First-principles data

amorphous InGaZnO4, O atom (bonded to 1 In, 1 Ga and 1 Zn; 3.37 Å from the defect) at interstitial H (charge -1; as H on metal; nearest metals Zn at 1.6 Å, Ga at 1.9 Å, Zn at 2.7 Å, Zn at 3.0 Å and Zn at 3.6 Å)
functional: r2SCAN meta-GGA
remark: such values missed their lab check; a learned potential made the glass; usually not the lowest form at this charge
¹⁷O QCC (C_Q): 4.14 MHz
quadrupole asymmetry parameter η: 0.37

amorphous In-Zn oxide (In:Zn = 1:5), O atom (bonded to 4 Zn at 1.95 to 2.33 Å), defect-free, quenched sample 2
functional: LAK on r²SCAN geometries
remark: such values missed their lab check; a learned potential made the glass
¹⁷O QCC (C_Q): 2.92 MHz

amorphous GaZnO_x (Ga/Zn = 5/1), O atom (bonded to 3 Ga; 3.01 Å from the defect) at an O vacancy holding two H (charge +2; as one H on metal and a hydroxyl; the missing O was bonded to 2 Ga and 2 Zn; nearest metals Ga at 1.8 Å, Zn at 2.2 Å, Ga at 2.3 Å, Zn at 2.5 Å and Ga at 3.2 Å)
functional: r2SCAN meta-GGA
remark: such values missed their lab check; a learned potential made the glass
¹⁷O QCC (C_Q): 5.92 MHz
quadrupole asymmetry parameter η: 0.31

amorphous InGaZnO_x (In/Ga/Zn molar ratio 2/3/1), O atom (bonded to 1 In, 1 Ga and 1 Zn; 3.52 Å from the defect) at an O vacancy (charge 0; the missing O was bonded to 2 In, 1 Ga and 1 Zn; nearest metals Ga at 1.6 Å, In at 1.7 Å, Zn at 2.1 Å, In at 2.5 Å and In at 3.5 Å)
functional: HSE06 on r²SCAN geometries
remark: such values missed their lab check; a learned potential made the glass
¹⁷O QCC (C_Q): 5.17 MHz

amorphous In-Ga-Zn oxide (In:Ga:Zn = 1:1:2), O atom (bonded to 1 In, 1 Ga and 2 Zn; to 1 In, 1 Ga and 1 Zn without the defect; 3.98 Å from the defect) at interstitial H (charge -1; as a hydroxyl; nearest metals Zn at 2.3 Å, Zn at 2.4 Å, In at 2.5 Å, Zn at 2.8 Å and Zn at 3.1 Å)
functional: LAK on r²SCAN geometries
remark: such values missed their lab check; a learned potential made the glass; metals trap two of the electrons, and in HSE06 such forms are almost never as stable as charge +1
¹⁷O QCC (C_Q): 2.15 MHz

amorphous InZnO_x (In/Zn = 1/3), O atom (bonded to 1 In and 2 Zn at 1.87 to 2.03 Å), pristine, quenched model 3
functional: HSE06 on r²SCAN geometries
remark: such values missed their lab check; a learned potential made the glass
¹⁷O QCC (C_Q): 3.77 MHz

amorphous InGaZnO_x (In/Ga/Zn molar ratio 4/2/3), O atom (bonded to 3 In and 1 Zn at 1.95 to 2.25 Å), pristine, quenched model 2
functional: r2SCAN meta-GGA
remark: such values missed their lab check; a learned potential made the glass
¹⁷O QCC (C_Q): 2.67 MHz
quadrupole asymmetry parameter η: 0.53

amorphous In-Ga-Zn oxide (In:Ga:Zn = 1:3:6), O atom (bonded to 1 Ga and 3 Zn; 3.18 Å from the defect) at an O vacancy (charge 0; the missing O was bonded to 1 Ga and 2 Zn; nearest metals Zn at 1.6 Å, Ga at 1.6 Å, Zn at 2.2 Å, Zn at 2.6 Å and Ga at 3.3 Å)
functional: LAK on r²SCAN geometries
remark: such values missed their lab check; a learned potential made the glass
¹⁷O QCC (C_Q): -1.99 MHz

amorphous InGaO_x (In/Ga = 3/1), O atom (bonded to 3 Ga; 2.85 Å from the defect) at an O vacancy (charge 0; the missing O was bonded to 1 In and 2 Ga; nearest metals Ga at 2.0 Å, In at 2.0 Å, Ga at 2.7 Å, Ga at 3.2 Å and In at 3.5 Å)
functional: r2SCAN meta-GGA
remark: such values missed their lab check; a learned potential made the glass
¹⁷O QCC (C_Q): 4.71 MHz
quadrupole asymmetry parameter η: 0.61

amorphous In-Ga-Zn oxide (In:Ga:Zn = 4:1:1), O atom (bonded to 2 In and 1 Ga at 1.83 to 2.09 Å), defect-free, quenched sample 3
functional: HSE06 on r²SCAN geometries
remark: such values missed their lab check; a learned potential made the glass
¹⁷O QCC (C_Q): 5.49 MHz

amorphous InGaO_x (In/Ga = 1/2), O atom (bonded to 3 Ga; 3.02 Å from the defect) at an O vacancy holding one H (charge +1; as H on metal; the missing O was bonded to 1 In and 2 Ga; nearest metals Ga at 1.9 Å, Ga at 2.0 Å, In at 2.3 Å, In at 3.3 Å and Ga at 3.5 Å)
functional: HSE06 on r²SCAN geometries
remark: such values missed their lab check; a learned potential made the glass
¹⁷O QCC (C_Q): 6.52 MHz

amorphous GaZnO_x (Ga/Zn = 1/2), O atom (bonded to 4 Zn at 1.95 to 1.99 Å), pristine, quenched model 2
functional: r²SCAN with semicore states
remark: such values missed their lab check; a learned potential made the glass
¹⁷O QCC (C_Q): 1.68 MHz

amorphous In-Zn oxide (In:Zn = 2:1), O atom (bonded to 3 In; 3.36 Å from the defect) at interstitial H (charge -1; as H on metal; nearest metals Zn at 1.6 Å, In at 2.1 Å, In at 3.1 Å, In at 3.6 Å and Zn at 3.6 Å)
functional: LAK on r²SCAN geometries
remark: such values missed their lab check; a learned potential made the glass; usually not the lowest form at this charge
¹⁷O QCC (C_Q): 4.68 MHz

amorphous InGaZnO_x (In/Ga/Zn molar ratio 5/1/3), O atom (bonded to 1 In, 1 Ga and 2 Zn; 3.58 Å from the defect) at interstitial H (charge -1; as a hydroxyl; nearest metals In at 2.4 Å, In at 2.6 Å, In at 2.6 Å, Ga at 2.7 Å and In at 3.0 Å)
functional: r2SCAN meta-GGA
remark: such values missed their lab check; a learned potential made the glass; the structure isn't a minimum in HSE06; it may ionize in a larger cell; metals trap two of the electrons, and in HSE06 such forms are almost never as stable as charge +1
¹⁷O QCC (C_Q): 2.21 MHz
quadrupole asymmetry parameter η: 0.89

non-crystalline In2O3, O atom (bonded to 4 In; 3.92 Å from the defect) at interstitial H (charge +1; as a hydroxyl; nearest metals In at 2.4 Å, In at 2.4 Å, In at 2.8 Å, In at 2.9 Å and In at 3.3 Å)
functional: LAK on r²SCAN geometries
remark: such values missed their lab check; a learned potential made the glass
¹⁷O QCC (C_Q): -2.19 MHz

amorphous InGaZnO_x (In/Ga/Zn molar ratio 1/1/4), O atom (bonded to 4 Zn; 3.19 Å from the defect) at an O vacancy (charge 0; the missing O was bonded to 2 Ga and 1 Zn; nearest metals Ga at 1.4 Å, Ga at 1.6 Å, Zn at 1.7 Å, Ga at 3.1 Å and Ga at 3.5 Å)
functional: r2SCAN meta-GGA
remark: such values missed their lab check; a learned potential made the glass
¹⁷O QCC (C_Q): -2.29 MHz
quadrupole asymmetry parameter η: 0.32